{"compound": "SiH3SiH2(ads) on Cl-precovered Mo(321) with an Cl areal density of 7.2 × 10^14 cm⁻²", "system": "periodic surface cell of 1.11 square nanometres", "method": "rev-vdW-DF2", "remark": "the layer rearranges into a higher form than its reference, and a lower one may exist; an adsorbate has partly split; an adsorbed state may be short-lived", "net QTAIM charge on the adsorbate [e]": -0.54, "work function change upon adsorption, ΔΦ [eV]": -0.21, "highest harmonic vibrational frequency of the adsorbate [cm⁻¹]": 2107}
{"compound": "CH3CH2O* on Rh(111) bearing 2.5 pre-adsorbed N,N′-dimethylacetamidinate (Me-amd) ligands per nm²", "system": "1.57 nm² cell, Me-amd: N,N'-dimethylacetamidinate", "method": "rev-vdW-DF2", "net QTAIM charge on the adsorbate [e]": -0.46, "work function change upon adsorption, ΔΦ [eV]": -0.07, "highest harmonic vibrational frequency of the adsorbate [cm⁻¹]": 3003}
{"compound": "CHC(ads) on C-precovered Ir(111) with an C areal density of 3.9 × 10^14 cm⁻²", "system": "periodic surface cell of 1.03 square nanometres", "method": "rev-vdW-DF2", "remark": "the layer rearranges into a higher form than its reference, and a lower one may exist; the search may have missed a lower arrangement of the layer", "net QTAIM charge on the adsorbate [e]": -0.37, "work function change upon adsorption, ΔΦ [eV]": -0.38, "highest harmonic vibrational frequency of the adsorbate [cm⁻¹]": 3165}
{"compound": "CH4 adsorbed on Si-terminated NbSi2(10-12) precovered with 15.6 Si per nm²", "system": "1.53 nm² cell", "method": "rev-vdW-DF2", "remark": "an adsorbed state may be short-lived; the layer has a lower arrangement that the search missed; the layer is metastable", "net QTAIM charge on the adsorbate [e]": -0.03, "work function change upon adsorption, ΔΦ [eV]": -0.03, "highest harmonic vibrational frequency of the adsorbate [cm⁻¹]": 3050}